{"formula": "ordered Zn0.75Cd0.25S", "sg": "#215", "xc": "Stillinger-Weber (force field)", "energy of mixing from ZnS and CdS in the F-43m structure [meV/atom]": 9.970}
{"formula": "ordered Zn0.25Cd0.75S", "sg": "#215", "xc": "LDA", "energy of mixing from ZnS and CdS in the F-43m structure [meV/atom]": 9.855}